Computed values

When barium aluminum niobate [Fm-3m, no. 225] (temperature: 600, mass of: Ba, mass: 87.6) is calculated with Boltzmann equation in r2SCAN, with Ba's mass set to 87.6, the relative coherence contribution to the lattice thermal conductivity at 600 K (BTE, r2SCAN, one element's mass changed) is 16.00 %, the relative weight of four-phonon processes in the scattering of heat-conducting phonons at 600 K after changing the mass of one atomic species (r2SCAN Boltzmann transport) is 9.0 %, the κ-weighted median phonon MFP at 600 K with mass substitution on one element (Boltzmann transport, r2SCAN meta-GGA) is 12.0 nm, the a-axis lattice thermal conductivity κ_lat at 600 K with mass substitution on one element (r2SCAN, phonon BTE) is 4.35 W/m-K, the phonon thermal conductivity along the b axis at T = 600 K from r²SCAN Boltzmann transport calculations with the mass of one atomic species modified is 4.35 W/m-K and the phonon thermal conductivity in the c direction at 600 K from the BTE with r2SCAN force constants and one element assigned a different mass is 4.35 W/m-K.

When AcVO4 [P2_1/c, no. 14] (temperature: 600, mass of: Ac, mass: 138.9) is calculated with Boltzmann equation in r2SCAN, with Ac's mass set to 138.9, the relative coherence contribution to the lattice thermal conductivity at 600 K (BTE, r2SCAN, one element's mass changed) is 33.00 %, the relative weight of four-phonon processes in the scattering of heat-conducting phonons at 600 K after changing the mass of one atomic species (r2SCAN Boltzmann transport) is 16.0 %, the κ-weighted median phonon MFP at 600 K with mass substitution on one element (Boltzmann transport, r2SCAN meta-GGA) is 6.6 nm, the a-axis lattice thermal conductivity κ_lat at 600 K with mass substitution on one element (r2SCAN, phonon BTE) is 1.41 W/m-K, the phonon thermal conductivity along the b axis at T = 600 K from r²SCAN Boltzmann transport calculations with the mass of one atomic species modified is 1.48 W/m-K and the phonon thermal conductivity in the c direction at 600 K from the BTE with r2SCAN force constants and one element assigned a different mass is 1.81 W/m-K.